DFT results

Task: estimate the r²SCAN result for a neutral missing Te atom (site 2 of 4) in CsTe4 (P2_1/c) (supercell of 40 atoms, under cesium-rich conditions).
Answer: formation energy -0.04 eV

Q: What does evGW0@r²SCAN give for Sn4Hg2Se2STe3 (Pm)?
A: The onset of strong absorption (10 per μm) is 1.383 eV, the reflectance at 589 nm is 51.19 %, the refractive index at 589 nm is 4.186, the extinction coefficient at 589 nm is 2.722, the refractive index at 193 nm is 1.317 and the extinction coefficient at 193 nm is 1.657.